DFT results

| Crystal | Space group | Theory | Result | measured |
|---|---|---|---|---|
| stibnite (Sb2S3) | - | r²SCAN+rVV10 | hole mass along the b-axis 0.74 m_e; hole effective mass along the c axis 1.0 m_e; a-axis hole effective mass 1.8 m_e | - |
| Ba3Ti20O40 | No. 12 | r²SCAN+U | hole effective mass at 8 degrees from the direction perpendicular to the bc plane 38 m_e | - |
| CaWBO5 | No. 15 | r²SCAN+U | hole effective mass at 10° from the c axis 1.5 m_e; hole effective mass at 10 degrees from the direction perpendicular to the bc plane 4.1 m_e; hole mass along the b-axis 36 m_e | - |
| C14H4N4O2S2 | No. 14 | r²SCAN+rVV10 | a-axis hole effective mass 2.0 m_e; hole effective mass mh* normal to the (001) plane 7.5 m_e; hole mass along the b-axis 9.3 m_e | - |
| PbS | No. 63 | r²SCAN+rVV10 | a-axis hole effective mass 0.18 m_e; hole effective mass along the c axis 0.18 m_e; hole mass along the b-axis 1.9 m_e | PbS (halite, Fm-3m): hole mass = 0.1 m_e (density-of-states) |
| NiMoO4 | No. 63 | r²SCAN+U | hole mass along the b-axis 2.5 m_e; hole effective mass along the c axis 2.9 m_e; a-axis hole effective mass 3.5 m_e | - |
| Tl2HgCl3F | No. 71 | r²SCAN+rVV10 | hole mass along the b-axis 0.34 m_e; a-axis hole effective mass 0.59 m_e; hole effective mass along the c axis 14 m_e | - |
| Zn4MnSe5 | No. 156 | DFT (r2SCAN) | valence-band hole effective mass within the ab plane 0.72 m_e | - |
| KVTeO5 | No. 14 | DFT (r2SCAN) | hole effective mass at 12 degrees from the direction perpendicular to the bc plane 1.7 m_e; hole effective mass at 12° from the c axis 4.3 m_e | - |
| Rb4Sm3NpS8 | No. 166 | r²SCAN+rVV10 | valence-band hole effective mass within the ab plane 1.5 m_e; hole effective mass along the c axis 27 m_e | - |
| CaB4O6F2 | No. 2 | DFT (r2SCAN) | hole effective mass along [110] 5.0 m_e | - |
| Rb2PdO2 | No. 71 | DFT (r2SCAN) | a-axis hole effective mass 0.93 m_e; hole mass along the b-axis 2.5 m_e | - |
| Na3NbF7 | No. 8 | DFT (r2SCAN) | hole mass along the b-axis 25 m_e; m* of holes at 8° from the a-axis 30 m_e | - |
| Li2CeTmSe4 | No. 10 | DFT (r2SCAN) | hole mass along the b-axis 17 m_e | - |
| Cs4Zr6BBr17 | No. 113 | r²SCAN+rVV10 | valence-band hole effective mass within the ab plane 4.0 m_e; hole effective mass along the c axis 15 m_e | - |
| NaOH·4H2O | P212121 | r²SCAN+rVV10 | hole effective mass along the c axis 14 m_e; a-axis hole effective mass 14 m_e | - |
| Na3CrPu2Se6 | No. 12 | DFT (r2SCAN) | m* of holes at 4° from the a-axis 0.32 m_e; hole mass along the b-axis 1.2 m_e; m* of holes at 4° from the normal to (001) 4.7 m_e | - |
| Lu2Te5O13 | P-1 | r²SCAN+rVV10 | hole effective mass at 5° from [101] 1.2 m_e; hole effective mass mh* at 5° from the b* axis 3.5 m_e; hole effective mass at 24° from [10−1] 5.5 m_e | - |
| Li4Sn3Se8 | No. 166 | DFT (r2SCAN) | valence-band hole effective mass within the ab plane 0.91 m_e; hole effective mass along the c axis 3.0 m_e | - |
| CaGdCuSeS2 | No. 63 | DFT (r2SCAN) | a-axis hole effective mass 0.62 m_e; hole effective mass along the c axis 1.2 m_e; hole mass along the b-axis 12 m_e | - |
| Cs3Cr2O8H | No. 12 | DFT (r2SCAN) | hole effective mass along the c axis 4.4 m_e | - |
| LiTlHgTe2 | No. 12 | r²SCAN+rVV10 | hole mass along the b-axis 0.25 m_e; hole effective mass at 11° from the c axis 0.76 m_e; hole effective mass at 11 degrees from the direction perpendicular to the bc plane 2.2 m_e | - |
| WMo2Se2S4 | No. 187 | r²SCAN+rVV10 | valence-band hole effective mass within the ab plane 0.57 m_e; hole effective mass along the c axis 14 m_e | - |
| SrPdTe | I41md | r²SCAN+rVV10 | valence-band hole effective mass within the ab plane 0.38 m_e; hole effective mass along the c axis 0.64 m_e | - |